Simulation summary

Cu3(PO4)2·H2O (C2/c)
functional: r²SCAN
elastic modulus c44: 41.0 GPa
elastic modulus c55: 25.2 GPa
elastic modulus c66: 50.4 GPa
elastic modulus c15: -6.5 GPa
elastic modulus c25: -13.9 GPa
elastic modulus c35: -11.3 GPa

Sr8Mg2Ag (C2/m)
functional: r²SCAN
elastic modulus c44: 8.6 GPa
elastic modulus c55: 5.4 GPa
elastic modulus c66: 9.3 GPa
elastic modulus c15: -2.7 GPa
elastic modulus c25: 2.5 GPa
elastic modulus c35: -1.8 GPa

Ag4SF4 (C2/m)
functional: r²SCAN
elastic modulus c44: 5.6 GPa
elastic modulus c55: 17.2 GPa
elastic modulus c66: 7.2 GPa
elastic modulus c15: 0.6 GPa
elastic modulus c25: -8.6 GPa
elastic modulus c35: 23.6 GPa

LaNiAu (C2/m)
functional: r²SCAN
elastic modulus c11: 127 GPa
elastic modulus c12: 82.8 GPa
elastic modulus c13: 78.1 GPa
elastic modulus c22: 119 GPa
elastic modulus c23: 69.3 GPa
elastic modulus c33: 99.0 GPa

Zr3Fe2Si4 (C2/m)
functional: r²SCAN
elastic modulus c44: 96.8 GPa
elastic modulus c55: 89.0 GPa
elastic modulus c66: 119 GPa
elastic modulus c15: 4.7 GPa
elastic modulus c25: 10.5 GPa
elastic modulus c35: -21.4 GPa

Zr4Ru2In5 (P2/m)
functional: r²SCAN
elastic modulus c44: 60.6 GPa
elastic modulus c55: 42.6 GPa
elastic modulus c66: 59.3 GPa
elastic modulus c15: -19.1 GPa
elastic modulus c25: 0.3 GPa
elastic modulus c35: 10.3 GPa

Sr3In2As4 (C2/c)
functional: r2SCAN+rVV10
elastic modulus c44: 20.5 GPa
elastic modulus c55: 27.6 GPa
elastic modulus c66: 27.6 GPa
elastic modulus c15: -2.8 GPa
elastic modulus c25: -3.1 GPa
elastic modulus c35: -6.9 GPa

Ba3SrAu (Cm)
functional: r²SCAN
elastic modulus c11: 24.5 GPa
elastic modulus c12: 6.9 GPa
elastic modulus c13: 6.0 GPa
elastic modulus c22: 26.2 GPa
elastic modulus c23: 7.9 GPa
elastic modulus c33: 18.5 GPa

YCrOSe2 (C2/m)
functional: r²SCAN
elastic modulus c11: 168 GPa
elastic modulus c12: 75.9 GPa
elastic modulus c13: 52.3 GPa
elastic modulus c22: 180 GPa
elastic modulus c23: 64.8 GPa
elastic modulus c33: 175 GPa

Ni2RuSe4 (P-1)
functional: r²SCAN
elastic modulus c44: 51.2 GPa
elastic modulus c55: 61.5 GPa
elastic modulus c66: 54.3 GPa
elastic modulus c14: -5.5 GPa
elastic modulus c15: -11.7 GPa
elastic modulus c16: 19.4 GPa

Fe5O4F8 (Cmmm)
functional: r2SCAN+U
elastic modulus c44: 40.1 GPa
elastic modulus c55: 32.0 GPa
elastic modulus c66: 22.1 GPa

ScZr3Zn8 (P3m1)
functional: r²SCAN
elastic modulus c11: 196 GPa
elastic modulus c12: 64.7 GPa
elastic modulus c13: 60.2 GPa
elastic modulus c33: 195 GPa
elastic modulus c44: 65.9 GPa
elastic modulus c14: 1.8 GPa